{"compound": "Cs2MoO3(SeO3)", "space_group": "Pnma", "method": "r2SCAN+U", "heat of formation [eV per atom]": -1.79}
{"compound": "LiEuSb", "space_group": "Pnma", "method": "r²SCAN", "heat of formation [eV per atom]": -1.11}
{"compound": "RbBeP", "space_group": "Pmn21", "method": "r2SCAN+rVV10", "heat of formation [eV per atom]": -0.43}
{"compound": "BaB2O3F2", "space_group": "P321", "method": "PBE", "heat of formation [eV per atom]": -2.90}
{"compound": "NaMn3O4", "space_group": "C2/m", "method": "r²SCAN", "heat of formation [eV per atom]": -1.94}
{"compound": "Hf5Os3", "space_group": "P63/mcm", "method": "PBE", "heat of formation [eV per atom]": -0.40}
{"compound": "LaTiTaO6", "space_group": "P-31c", "method": "HSE06", "heat of formation [eV per atom]": -3.32}
{"compound": "BaSc(BO3)(CO3)", "space_group": "R3c", "method": "r²SCAN", "heat of formation [eV per atom]": -2.84}